DFT results

RuNiAl2, (110) slab, about 10 Å thick, with Si for the outermost Al by DFT-PBEsol => density of states within about 0.2 eV of the Fermi level 0.321 states/eV per atom
ZrTiN2 in R-3m, Pb substituting for Ti, 1 in 7 by DFT-PBE (remark: doubtful: it includes the strain energy of another functional's geometry) => substitution energy 7.9 eV
dolomite CaMgC2O6 in R-3, V_C^× defect, 40-atom cell, from the pure elements by DFT-r2SCAN (remark: doubtful: it includes the strain energy of another functional's geometry) => formation energy 10.4 eV
CuAu-ordered Ga0.5In0.5P in P-4m2, Si_In defect, 12.5% Si by DFT-PBEsol => lattice constant a 3.971 Å, lattice constant c 5.656 Å, mean distance from the doped site to its 4 nearest neighbours 2.293 Å, change in volume per atom -1.449 %
Ni3Sn4 in C2/m, (110) face, 11.4 Å film by DFT-PBEsol => surface energy 1.3 J/m2
Si4Ge3C in P-43m, C_i^× defect, 32-atom cell, from the pure elements by DFT-PBEsol => formation energy 2.2 eV
Y3Si2I in P-3m1, Si_i^× defect, 24-atom cell by DFT-PBEsol => density of states within about 0.4 eV of the Fermi level 0.351 states/eV per atom
scheelite-type CaWO4, (001) face, 5.8 Å film by DFT-PBEsol => ionization potential 7.4 eV
CsAlSO in Imma by DFT-HSE06 => theoretical band gap 4.1 eV
HfSeS in P3m1, nanosheet, 2 layers by PBE+D3(BJ) => electron affinity 5.0 eV
Cd5S2SeTe2 in Cm, neutral Li interstitial, 30-atom cell, from the pure elements by DFT-r2SCAN => formation energy -0.3 eV
cubic perovskite SrSiO3, V_Si^× defect, 40-atom cell, from the pure elements by DFT-r2SCAN => formation energy 11.5 eV